Calculated properties

| crystal | symmetry | case | method | result |
|---|---|---|---|---|
| Zn3Cd3S4Se2 | C2/m | at the lattice parameters of Cd3Sn3S4Se2 | HSE06 hybrid DFT | average nearest-neighbor distance 2.470 Å; ⟨d⟩ from the Zn site to its 6 NNs 2.558 Å |
| α-Mg2C3 | - | biaxial ε∥ = -1%, (001) plane | HSE06 hybrid DFT | calculated electronic band gap 2.57 eV |
| V2Ag3LiK2O8 | P-4 | biaxial ε∥ = +2%, (001) plane | DFT (PBEsol) | calculated smallest valence-to-conduction band gap at the same k-point 1.459 eV |
| Pb4SnSe2Te3 | R-3m | +0.75% biaxial strain in the (0001) plane | HSE06 hybrid DFT | a 4.518 Å; unit-cell edge length c 54.52 Å; D_calc 7.691 g/cm3; average nearest-neighbor distance 3.162 Å; minimum first-shell distance around Sn 3.069 Å; longest Sn bond length in the first coordination shell 3.069 Å |